- orthorhombic TiSi2 (Cmcm, No. 63), Fe dopant on a Ti site, element-rich limits at μi = μi(pure element) or where a vacancy formation energy reaches zero, other compounds neglected: PBEsol on r²SCAN geometries (remark: not checked against measurements) solution energy (Ti-rich, Fe from bulk Fe) 2.45 eV, solution energy (Si-rich, Fe from bulk Fe) 0.44 eV